Relaxed structures from a DFT study of Ru(EtCp)2 adsorbed on amorphous SiO2 with 2.1 OSiMe3 and 2.1 OH per nm²

They can include metastable forms and reference structures, such as a clean host or a free molecule. Learned potentials proposed many of the starting structures, and made any amorphous part.

A slab (C23H54O60RuSi32), relaxed in r2SCAN+rVV10 with the first 34 atoms held:
170
Lattice="12.0481 0 0 -0.1842 12.0409 0 0 0 38" pbc="T T F"
H 6.495 8.504 5
H 1.397 2.37 5.221
H 5.891 4.253 5.189
H 11.44 11.547 5.236
O 0.269 11.591 5.618
O 0.771 2.226 5.933
O 8.161 3.645 6.092
H 10.633 4.226 6.212
Si 6.606 3.958 6.436
Si 6.571 8.685 6.449
Si 0.771 0.764 6.654
O 7.192 10.182 6.744
H 2.94 4.14 6.884
Si 9.444 3.98 7.027
O 5.941 2.668 7.147
O 7.549 7.546 7.092
O 5.076 8.57 7.086
O 2.237 0.405 7.21
O 6.488 5.182 7.481
O 9.145 0.083 7.704
O 11.695 0.874 7.784
O 9.067 5.368 7.81
O 3.884 10.753 7.875
O 9.703 2.679 7.951
Si 7.654 6.183 7.968
Si 7.948 10.878 8
Si 3.326 0.06 8.346
Si 10.2 1.178 8.301
Si 4.285 9.267 8.312
O 8.806 9.659 8.647
O 2.967 8.441 8.835
O 6.863 11.426 9.101
O 5.329 9.28 9.562
O 2.308 11.819 9.685
Si 3.029 4.285 8.32
O 3.076 5.884 8.418
O 4.477 1.155 8.66
Si 5.368 2.506 8.66
O 4.383 3.728 9.001
O 1.804 3.584 9.121
O 7.352 6.409 9.547
Si 2.866 7.003 9.53
O 6.563 2.621 9.756
O 10.341 1.095 9.909
O 1.387 6.735 10.149
Si 9.183 9.495 10.217
O 10.656 10.056 10.493
O 11.752 3.242 10.56
Si 1.32 3.291 10.641
O 4.126 7.017 10.565
O 9.037 7.974 10.693
Si 7.083 11.494 10.717
O 9.058 3.175 10.79
Si 10.464 2.349 10.942
Si 4.979 8.374 10.905
Si 7.611 2.448 10.975
Si 7.712 7.082 10.97
Si 1.991 0.271 11.135
O 7.939 0.87 11.065
O 8.128 10.34 11.099
O 1.988 1.908 11.201
O 0.295 11.835 11.366
O 6.417 7.939 11.495
O 1.739 4.57 11.582
Si 1.144 6.095 11.618
O 5.824 11.354 11.732
Si 11.357 10.652 11.817
O 4.015 9.227 11.876
O 8.101 6.082 12.176
O 11.681 6.058 12.211
O 2.699 11.555 12.258
O 7.044 2.857 12.438
O 0.128 9.401 12.435
O 10.721 1.849 12.453
O 1.872 7.205 12.567
O 10.277 11.299 12.85
Si 3.342 10.229 12.952
Si 1.075 8.425 13.313
Si 5.888 11.383 13.391
Si 10.195 0.739 13.509
H 2.083 2.642 13.629
H 3.36 5.202 13.694
Si 8.414 6.473 13.73
H 7.366 9.682 13.69
O 8.665 1.149 13.819
Si 7.278 1.986 13.802
Si 11.495 6.17 13.849
O 2.26 9.396 13.847
O 6.112 0.87 13.914
O 8.309 8.105 13.88
O 4.503 10.745 13.935
O 7.162 10.593 13.964
O 9.925 6.06 14.163
O 0.063 7.639 14.326
H 8.958 8.514 14.464
H 7.18 4.837 14.645
O 0.256 5.002 14.569
C 1.846 2.657 14.694
O 7.339 5.793 14.711
H 0.943 2.068 14.848
C 3.152 5.352 14.755
O 10.99 0.794 14.906
H 3.109 6.425 14.943
H 1.317 11.469 14.871
O 7.201 3.034 15.022
H 10.614 9.647 15.037
H 2.674 2.168 15.215
Si 1.637 4.403 15.281
H 4.01 4.954 15.307
H 9.202 10.424 15.8
C 10.268 10.2 15.915
C 1.034 11.485 15.924
Si 11.257 11.776 16.107
H 10.044 2.9 16.202
H 6.1 9.724 16.312
H 1.778 0.255 16.395
H 9.48 4.56 16.418
H 1.37 10.546 16.37
H 3.828 11.144 16.368
H 7.957 0.509 16.632
H 2.188 7.991 16.558
Si 7.612 2.969 16.655
C 9.377 3.537 16.788
H 10.397 9.555 16.788
H 4.521 6.652 16.852
H 6.316 0.92 17.112
C 1.358 4.495 17.118
C 7.362 1.217 17.216
H 6.594 5.157 17.176
C 5.636 10.132 17.198
C 4.425 10.89 17.23
H 0.544 3.828 17.417
H 5.413 3.851 17.375
H 1.095 5.509 17.427
C 6.458 4.133 17.53
C 2.688 7.775 17.491
H 3.519 1.671 17.593
C 3.915 7.057 17.646
H 2.256 4.212 17.671
C 11.106 0.519 17.76
H 9.72 3.516 17.826
H 10.046 0.705 17.934
H 11.64 1.468 17.853
H 7.628 1.087 18.268
H 0.744 9.614 18.325
Ru 4.165 9.075 18.396
C 6.121 10.024 18.537
H 6.645 4.119 18.607
C 4.15 11.254 18.589
H 2.088 11.799 18.645
H 11.284 11.9 18.554
C 3.455 1.561 18.678
C 2.213 8.155 18.789
H 7.018 9.509 18.848
H 0.097 8.106 18.932
H 2.64 2.194 19.035
C 4.209 6.994 19.041
C 3.225 0.098 19.061
H 4.39 1.934 19.102
C 0.908 8.833 19.075
C 5.208 10.715 19.392
H 5.071 6.518 19.485
C 3.166 7.671 19.744
H 3.138 0.012 20.148
C 0.811 9.429 20.472
H 5.295 10.824 20.463
H -0.127 9.969 20.602
H 1.636 10.12 20.653
H 3.104 7.791 20.814
H 0.852 8.65 21.235
